| Compound | Case | Method | Interlayer spacing between the facing atomic planes [Å] | Interlayer shear mode of rigid layers [cm-1] | Interlayer breathing mode of rigid layers [cm-1] |
|---|---|---|---|---|---|
| a bilayer of BiTeBr (Te-Bi-Br from the bottom) in AbC AbC stacking | sites lettered from the bottom, anions in capitals | r2SCAN+rVV10 | 3.141 | 12.4 | 21.4 |